Calculated properties

Compound	System	Method	Remark	Result
ZrO2:Lu (Pca2₁, 6.25% cation-site substitution, 1.56% of O sites vacant for charge balance)	(001) film at +2% biaxial strain, one quasi-random Zr30Lu2O63 cell, single domain, axis 1 the long one and 3 along the polarization as counted from fluorite	r2SCAN+rVV10	-	piezoelectric tensor component e33 at fixed internal coordinates 0.57 C/m2; internal-relaxation part of the piezoelectric stress coefficient e33 -2.58 C/m2; clamped-ion component C33 of the elastic tensor 398 GPa
a free-standing (001) film of 6 cation layers cut from monoclinic (P21/c) Hf0.5Zr0.5O2	Hf and Zr in alternate planes, with 2 HF taken up on each face per 27 Å² cell	one-shot HSE06 on r2SCAN+rVV10 orbitals and geometries	not checked against measurements; sensitive to the arrangement of H; the k-mesh can miss a band edge	ionization energy (IE) on the side with the higher vacuum energy 8.80 eV; IP (surface with the lower vacuum level) 7.56 eV; electron affinity Eea of the termination with the higher vacuum energy 3.18 eV; EEA on the low-vacuum-level side of the slab 1.94 eV; theoretical band gap (counting any surface states) 5.6 eV